- amorphous InGaZnO4, O atom (bonded to 1 In, 1 Ga and 1 Zn; 2.48 Å from the defect) at interstitial H (charge -1; as H on metal; nearest metals In at 1.8 Å, In at 2.2 Å, Zn at 2.4 Å, Ga at 3.1 Å and Ga at 3.3 Å): LAK on r2SCAN geometries (remark: such values missed their lab check; a learned potential made the glass; usually not the lowest form at this charge; includes a lasting rearrangement of the glass) quadrupole coupling C_Q of ¹⁷O 4.54 MHz
- amorphous In-Ga-Zn-O (In:Ga:Zn = 1:1:4), O atom (neighbours Zn at 1.96 Å (which has 4 O), In at 2.09 Å (4 O), In at 2.12 Å (4 O), Zn at 2.45 Å (4 O); 2.56 Å from the defect) at an O vacancy holding one H (charge +1; as H on metal; the missing O was bonded to 1 In, 1 Ga and 2 Zn; nearest metals Ga at 1.8 Å, Zn at 2.0 Å, In at 2.5 Å, Zn at 2.6 Å and Ga at 3.2 Å): HSE06 on r2SCAN geometries (remark: such values missed their lab check; a learned potential made the glass) quadrupole coupling C_Q of ¹⁷O -3.64 MHz, field-gradient asymmetry η 0.71
- amorphous In-Ga-Zn oxide (In:Ga:Zn = 10:1:1), O atom (bonded to 2 In and 1 Ga; 2.99 Å from the defect) at an O vacancy holding one H (charge +1; as H on metal; the missing O was bonded to 2 Ga and 1 Zn; nearest metals Ga at 1.8 Å, Zn at 1.9 Å, Ga at 2.8 Å, Ga at 3.2 Å and In at 3.5 Å): DFT (r2SCAN) (remark: such values missed their lab check; a learned potential made the glass) quadrupole coupling C_Q of ¹⁷O 4.17 MHz, field-gradient asymmetry η 0.62
- amorphous In-Zn oxide (In:Zn = 5:1), O atom (bonded to 3 In; to 4 In without the defect; 2.70 Å from the defect) at an O vacancy holding two H (charge +2; as one H on metal and a hydroxyl; the missing O was bonded to 2 In and 1 Zn; nearest metals Zn at 1.9 Å, In at 2.3 Å, In at 2.5 Å, Zn at 2.7 Å and In at 3.4 Å): LAK on r2SCAN geometries (remark: such values missed their lab check; a learned potential made the glass) quadrupole coupling C_Q of ¹⁷O 5.36 MHz
- a-InZnO (In:Zn = 2:1), O atom (bonded to 3 In at 2.09 to 2.11 Å), undefected host, quenched structure no. 4: DFT (r2SCAN) (remark: such values missed their lab check; a learned potential made the glass) quadrupole coupling C_Q of ¹⁷O 4.46 MHz, field-gradient asymmetry η 0.40
- amorphous In-Ga-Zn-O (In:Ga:Zn = 2:1:3), O atom (bonded to 2 In and 2 Zn; to 3 In and 1 Zn without the defect; 3.90 Å from the defect) at interstitial H (charge +1; as a hydroxyl; nearest metals Zn at 2.2 Å, Zn at 2.4 Å, Zn at 2.4 Å, Zn at 2.5 Å and Zn at 3.2 Å): LAK on r2SCAN geometries (remark: such values missed their lab check; a learned potential made the glass; includes a lasting rearrangement of the glass) quadrupole coupling C_Q of ¹⁷O 1.27 MHz
- a-GaZnO (Ga:Zn = 5:1), O atom (bonded to 3 Ga; 2.52 Å from the defect) at an O vacancy with two H 2.7 and 4.2 Å away (charge +2; as one H on metal and a hydroxyl; the missing O was bonded to 3 Ga; the metals nearest to the vacant site are Ga at 2.0 Å, Ga at 2.1 Å, Ga at 2.4 Å, Ga at 2.8 Å and Ga at 3.4 Å): HSE06 on r2SCAN geometries (remark: such values missed their lab check; a learned potential made the glass) quadrupole coupling C_Q of ¹⁷O 3.93 MHz
- a-InZnO (In:Zn = 1:5), O atom (bonded to 1 In and 3 Zn at 1.98 to 2.15 Å), undefected host, quenched structure no. 3: HSE06 on r2SCAN geometries (remark: such values missed their lab check; a learned potential made the glass) quadrupole coupling C_Q of ¹⁷O 2.50 MHz
- amorphous In-Ga-Zn-O (In:Ga:Zn = 4:1:1), O atom (bonded to 1 In, 1 Ga and 1 Zn; 2.88 Å from the defect) at interstitial H (charge -1; as a hydroxyl; nearest metals In at 2.4 Å, Ga at 2.5 Å, In at 2.5 Å, In at 2.6 Å and Zn at 2.7 Å): LAK on r2SCAN geometries (remark: such values missed their lab check; a learned potential made the glass; it may ionize in a larger cell; metals trap two of the electrons, and in HSE06 such forms are almost never as stable as charge +1; includes a lasting rearrangement of the glass) quadrupole coupling C_Q of ¹⁷O 5.00 MHz
- amorphous In-Ga-Zn oxide (In:Ga:Zn = 1:3:6), O atom (bonded to 1 In and 2 Ga; 3.33 Å from the defect) at an O vacancy (charge +2; the missing O was bonded to 1 Ga and 2 Zn; nearest metals Zn at 2.3 Å, Zn at 2.4 Å, Ga at 2.5 Å, Zn at 2.9 Å and Ga at 3.0 Å): DFT (r2SCAN) (remark: such values missed their lab check; a learned potential made the glass) quadrupole coupling C_Q of ¹⁷O 5.04 MHz, field-gradient asymmetry η 0.32
- amorphous In-Ga oxide (In:Ga = 1:5), O atom (bonded to 3 Ga at 1.85 to 1.94 Å), defect-free, quenched sample 6: HSE06 on r2SCAN geometries (remark: such values missed their lab check; a learned potential made the glass) quadrupole coupling C_Q of ¹⁷O 6.62 MHz
- Ga₂O₃ (amorphous), O atom (bonded to 3 Ga; 3.68 Å from the defect) at an O vacancy holding one H (charge -1; as H on metal; the missing O was bonded to 3 Ga; nearest metals Ga at 2.0 Å, Ga at 2.0 Å, Ga at 2.6 Å, Ga at 2.7 Å and Ga at 3.0 Å): DFT (r2SCAN) (remark: such values missed their lab check; a learned potential made the glass; metals trap two of the electrons) quadrupole coupling C_Q of ¹⁷O 5.46 MHz, field-gradient asymmetry η 0.20
- amorphous In-Ga oxide (In:Ga = 2:1), O atom (bonded to 3 Ga at 1.84 to 2.13 Å), defect-free, quenched sample 3: HSE06 on r2SCAN geometries (remark: such values missed their lab check; a learned potential made the glass) quadrupole coupling C_Q of ¹⁷O 5.13 MHz
- amorphous In-Ga-Zn oxide (In:Ga:Zn = 2:3:1), O atom (bonded to 1 Ga and 3 Zn; 3.38 Å from the defect) at interstitial H (charge +1; as a hydroxyl; nearest metals Ga at 2.5 Å, Ga at 2.6 Å, Ga at 2.6 Å, Zn at 2.7 Å and In at 2.8 Å): LAK on r2SCAN geometries (remark: such values missed their lab check; a learned potential made the glass) quadrupole coupling C_Q of ¹⁷O -1.25 MHz
- a-InGaO (In:Ga = 1:2), O atom (bonded to 4 In; to 3 In without the defect; 3.28 Å from the defect) at an O vacancy (charge +2; the missing O was bonded to 2 In and 1 Ga; nearest metals Ga at 2.2 Å, In at 2.5 Å, Ga at 2.5 Å, In at 2.9 Å and In at 3.5 Å): LAK on r2SCAN geometries (remark: such values missed their lab check; a learned potential made the glass) quadrupole coupling C_Q of ¹⁷O -3.10 MHz
- a-InGaO (In:Ga = 3:1), O atom (bonded to 4 In; 3.63 Å from the defect) at an O vacancy holding one H (charge +1; as H on metal; the missing O was bonded to 3 In and 1 Ga; nearest metals Ga at 2.0 Å, In at 2.1 Å, In at 2.2 Å, In at 2.4 Å and In at 3.6 Å): HSE06 on r2SCAN geometries (remark: such values missed their lab check; a learned potential made the glass) quadrupole coupling C_Q of ¹⁷O 2.80 MHz
- a-GaZnO (Ga:Zn = 1:1), O atom (bonded to 3 Ga at 1.85 to 1.91 Å), undefected host, quenched structure no. 7: HSE06 on r2SCAN geometries (remark: such values missed their lab check; a learned potential made the glass) quadrupole coupling C_Q of ¹⁷O 5.78 MHz
- amorphous In-Ga-Zn-O (In:Ga:Zn = 2:1:1), O atom (bonded to 1 Ga and 2 Zn; to 1 Ga and 3 Zn without the defect; 3.34 Å from the defect) at an O vacancy (charge +2; the missing O was bonded to 1 In, 2 Ga and 1 Zn; nearest metals Ga at 2.1 Å, Ga at 2.3 Å, In at 2.7 Å, Ga at 3.0 Å and Zn at 3.0 Å): HSE06 on r2SCAN geometries (remark: such values missed their lab check; a learned potential made the glass; includes a lasting rearrangement of the glass) quadrupole coupling C_Q of ¹⁷O 5.65 MHz
- amorphous Ga-Zn oxide (Ga:Zn = 2:1), O atom (bonded to 2 Ga and 1 Zn at 1.83 to 1.95 Å), defect-free, quenched sample 4: DFT (r2SCAN) (remark: such values missed their lab check; a learned potential made the glass) quadrupole coupling C_Q of ¹⁷O 6.11 MHz, field-gradient asymmetry η 0.35
- amorphous In-Ga-Zn-O (In:Ga:Zn = 1:4:1), O atom (bonded to 1 In and 2 Ga; 3.72 Å from the defect) at an O vacancy (charge 0; the missing O was bonded to 1 In and 3 Ga; nearest metals Ga at 1.5 Å, Ga at 2.0 Å, Ga at 2.4 Å, In at 2.5 Å and Ga at 3.2 Å): LAK on r2SCAN geometries (remark: such values missed their lab check; a learned potential made the glass) quadrupole coupling C_Q of ¹⁷O -5.81 MHz
- a-InZnO (In:Zn = 1:2), O atom (bonded to 2 In and 2 Zn; 2.42 Å from the defect) at interstitial H (charge -1; as H on metal; nearest metals Zn at 1.7 Å, Zn at 1.8 Å, In at 2.9 Å, Zn at 3.0 Å and Zn at 3.2 Å): HSE06 on r2SCAN geometries (remark: such values missed their lab check; a learned potential made the glass; usually not the lowest form at this charge) quadrupole coupling C_Q of ¹⁷O 1.57 MHz
- amorphous In-Ga-Zn-O (In:Ga:Zn = 5:1:6), O atom (bonded to 4 Zn; 3.55 Å from the defect) at interstitial H (charge -1; as a hydroxyl; nearest metals Zn at 2.4 Å, Zn at 2.4 Å, Zn at 2.4 Å, Ga at 2.6 Å and In at 2.7 Å): DFT (r2SCAN) (remark: such values missed their lab check; a learned potential made the glass; it may ionize in a larger cell; metals trap two of the electrons, and in HSE06 such forms are almost never as stable as charge +1; includes a lasting rearrangement of the glass) quadrupole coupling C_Q of ¹⁷O 0.50 MHz, field-gradient asymmetry η 0.50
- amorphous In-Ga-Zn oxide (In:Ga:Zn = 3:2:1), O atom (bonded to 2 In and 1 Ga; 2.87 Å from the defect) at interstitial H (charge -1; as H on metal; nearest metals Zn at 1.7 Å, In at 2.0 Å, Ga at 3.0 Å, In at 3.3 Å and Zn at 3.4 Å): HSE06 on r2SCAN geometries (remark: such values missed their lab check; a learned potential made the glass; usually not the lowest form at this charge; includes a lasting rearrangement of the glass) quadrupole coupling C_Q of ¹⁷O 5.15 MHz
- amorphous In-Ga-Zn-O (In:Ga:Zn = 1:1:2), O atom (bonded to 1 In, 1 Ga and 2 Zn; 2.82 Å from the defect) at an O vacancy holding two H (charge +2; as one H on metal and a hydroxyl; the missing O was bonded to 2 In and 2 Zn; nearest metals Zn at 1.9 Å, In at 2.2 Å, In at 2.5 Å, Zn at 2.6 Å and Ga at 3.3 Å): LAK on r2SCAN geometries (remark: such values missed their lab check; a learned potential made the glass; the sign means little, as η is near 1) quadrupole coupling C_Q of ¹⁷O 1.56 MHz
- amorphous In-Ga-Zn oxide (In:Ga:Zn = 1:2:1), O atom (bonded to 3 Ga at 1.80 to 1.94 Å), defect-free, quenched sample 6: HSE06 on r2SCAN geometries (remark: such values missed their lab check; a learned potential made the glass) quadrupole coupling C_Q of ¹⁷O 5.30 MHz
- amorphous In-Ga-Zn-O (In:Ga:Zn = 3:1:1), O atom (bonded to 3 In and 1 Ga; 3.64 Å from the defect) at an O vacancy holding two H (charge 0; as two H on metals; the missing O was bonded to 4 In; nearest metals In at 2.1 Å, In at 2.2 Å, In at 2.4 Å, In at 2.6 Å and In at 3.8 Å): LAK on r2SCAN geometries (remark: such values missed their lab check; a learned potential made the glass; the structure isn't a minimum in HSE06) quadrupole coupling C_Q of ¹⁷O 1.98 MHz
- amorphous Ga-Zn oxide (Ga:Zn = 1:2), O atom (bonded to 3 Zn; 2.75 Å from the defect) at an O vacancy with one H 3.8 Å away (charge -1; as H on metal; the missing O was bonded to 2 Ga and 1 Zn; the metals nearest to the vacant site are Zn at 1.7 Å, Ga at 1.8 Å, Zn at 2.1 Å, Zn at 2.4 Å and Zn at 2.8 Å): HSE06 on r2SCAN geometries (remark: such values missed their lab check; a learned potential made the glass; metals trap two of the electrons, and in HSE06 such forms are almost never as stable as charge +1) quadrupole coupling C_Q of ¹⁷O 5.44 MHz
- amorphous In-Ga-Zn-O (In:Ga:Zn = 4:2:3), O atom (bonded to 3 In and 1 Zn; 3.39 Å from the defect) at interstitial H (charge +1; as a hydroxyl; nearest metals In at 2.6 Å, In at 2.7 Å, In at 2.8 Å, In at 2.9 Å and Ga at 3.1 Å): HSE06 on r2SCAN geometries (remark: such values missed their lab check; a learned potential made the glass) quadrupole coupling C_Q of ¹⁷O -2.59 MHz
- In₂O₃ (amorphous), O atom (bonded to 4 In; 3.71 Å from the defect) at an O vacancy with one H 2.1 Å away (charge -1; as H on metal; the missing O was bonded to 3 In; the metals nearest to the vacant site are In at 1.6 Å, In at 1.8 Å, In at 2.1 Å, In at 3.6 Å and In at 3.8 Å): DFT (r2SCAN) (remark: such values missed their lab check; a learned potential made the glass; it may ionize in a larger cell; metals trap two of the electrons, and in HSE06 such forms are almost never as stable as charge +1; the sign means little, as η is near 1) quadrupole coupling C_Q of ¹⁷O -3.02 MHz, field-gradient asymmetry η 0.93